Computed values

GFN1-xTB (tight binding) gives Mo₃WS₆Se₂ (Cm, no. 8) (at 1.5 GPa) (remark: doubtful: it relaxed to a cell whose proportions differ from the given one's by over 8%) an average electron effective mass of 0.92 m_e.
PBE predicts that CaCuP (P63/mmc) (remark: doubtful) has a DOS near EF (about ±0.2 eV) of 0.094 states/eV per atom.
r²SCAN predicts that FeAl4O7 (Cmcm) has a largest atomic spin magnetic moment of 3.660 μ_B.
HSE06 gives CoTe (P6₃/mmc, no. 194) a theoretical bandgap energy of 0.00 eV.
r²SCAN gives Ni-diopside (NiCaSi₂O₆) a net spin moment of 0.20 μ_B/atom.
SevenNet-l3i5+D3(BJ) (machine-learned potential) predicts that Ti₂CaBaO₆ (P4/mmm, no. 123) (-1.6% biaxial strain in the (110) plane) has an atomic volume of 11.9 A^3/atom.
PET-OMat-S (machine-learned potential) gives Pb2Si3C3Sn2 (R3m) an atomic volume of 18.6 A^3/atom.
PBE gives fluorite-type Al₂Pt (Fm3̄m, no. 225) (+1% biaxial strain in the (001) plane) a DOS near EF (about ±0.2 eV) of 0.401 states/eV per atom, an avg. Fermi velocity vF of 9.789 10⁵ m/s, an elastic strain energy of 1.488 meV atom⁻¹ and a mean in-plane normal stress in the tension-positive convention of 1.427 GPa.
LDA gives GaInSc₂B₂N₆ (C2, no. 5) a theoretical bandgap energy of 1.58 eV.
LDA gives tausonite (TiSrO₃) (-4.5% uniaxial strain along [111], other dimensions held) a total (electronic + ionic) dielectric constant of 158.0. Measurements on unstrained TiSrO3 (cubic, Pm-3m) find a static permittivity of 320 (298 K).
PBEsol predicts that Al₂Ni (Fm3̄m, no. 225) has a crystal density of 4.189 g cm⁻³, an average nearest-neighbor distance of 2.439 Å, a length of lattice vector a of 5.632 Å and a mean bond length between the Ni site and its 8 nearest neighbours of 2.439 Å.
PBEsol+SOC gives Sn₂Au₇Rb₄ (R3̄m, no. 166) (+2.25% biaxial strain in the (11-20) plane) a DOS near EF (about ±0.4 eV) of 0.267 states/eV per atom.
PBEsol predicts that MoW₂Si₆ (C222, no. 21) (+1% biaxial strain in the (100) plane) has a length of lattice vector a of 4.553 Å, a lattice parameter b of 8.013 Å, a cell parameter along the c axis of 6.659 Å, a crystal density of 8.641 g cm⁻³, an average nearest-neighbor distance of 2.574 Å and a min. Mo–1NN distance of 2.582 Å.
PBE gives BiF3 (Pnma) (-4.5% biaxial strain in the (001) plane, other dimensions held) a theoretical bandgap energy of 4.74 eV.
GLLB-SC predicts that ordered Sn₀.₂Ge₀.₁Si₀.₇ (Cm, no. 8) (+2% biaxial strain in the (010) plane, other dimensions held) has a theoretical min. direct gap of 0.794 eV.
PBEsol gives HfGe₃O₈ (Cmmm, no. 65) (-2.4% biaxial strain in the (001) plane) an elastic strain energy of 14.73 meV atom⁻¹ and a mean in-plane normal stress in the tension-positive convention of -9.628 GPa.
r²SCAN gives ZnTe (F-43m) (+3.6% biaxial strain in the (001) plane, other dimensions held) an average electron effective mass of 0.10 m_e. In the lab, unstrained ZnTe (cubic, F-43m) shows an electron mass of 0.122 m_e.
PBEsol predicts that ordered Hf₀.₇₅Zr₀.₂₅N (Pm3̄m, no. 221) has a DOS near EF (about ±0.2 eV) of 0.311 states/eV per atom, a Voigt–Reuss–Hill shear modulus of 168.0 GPa, a Hill Young's modulus EH of 420.5 GPa, an elastic tensor component C11 of 636.1 GPa, an elastic tensor component C12 of 104.7 GPa and an elastic tensor component C44 of 122.5 GPa.
PBEsol gives ordered W₀.₅Mo₀.₅O₃ (P4/mmm, no. 123) a DOS near EF (about ±0.2 eV) of 0.080 states/eV per atom.
GW (G0W0@PBE) predicts that CuAu-ordered Ga₀.₅Al₀.₅N (-2% biaxial strain in the (001) plane) has a theoretical bandgap energy of 4.21 eV.
AM05 predicts that tetragonal SrC2 (I4/mmm) has a theoretical bandgap energy of 1.52 eV.
PBE+U predicts that Gd3Pt3Ga8 (Immm) has a net spin moment of 1.53 μ_B/atom.
WC predicts that a sheet of MoO₃ (-2% biaxial strain in its plane) has an IP of 8.06 eV.
r²SCAN predicts that ordered TiGe₀.₂₅Si₁.₇₅ (C2, no. 5) (+3% uniaxial strain along [001]) has an atomic volume of 14.5 A^3/atom.
PBEsol predicts that Cu₂CaP₂ (I4/mmm, no. 139) (on the lattice of CaPd2P2) has a theoretical bandgap energy of 0.00 eV.
PET-OMat-S (machine-learned potential) gives VHf₂ (P3̄m1, no. 164) an E_f of 0.18 eV per atom.
GFN1-xTB (tight binding) gives ordered Ga₀.₇₅Al₀.₂₅N (Cm, no. 8) (+3% biaxial strain in the (100) plane) an atomic volume of 13.4 A^3/atom.
PBE predicts that GeZn₄O₅ (R3m, no. 160) has an E_f of -1.26 eV per atom.
GFN1-xTB (tight binding) gives PbSi₄C₅ (P3m1, no. 156) a min. optical phonon freq. at Γ (imag. as negative) of 80.06 1/cm.
MACE-MPA-0 (machine-learned potential) gives Hf₃Sc₂C₄P (R3m, no. 160) a min. optical phonon freq. at Γ (imag. as negative) of 67.28 1/cm.
PBE gives Bi₈Ni₃Tb₄ (P4̄m2, no. 115) an atomic volume of 25.9 A^3/atom.
MEAM (force field) predicts that Ni₆CoMn (Pmm2, no. 25) (+1% uniaxial strain along [010]) has an elastic strain energy of 0.772 meV atom⁻¹ and a uniaxial stress (+ tensile, − compressive) of 2.179 GPa.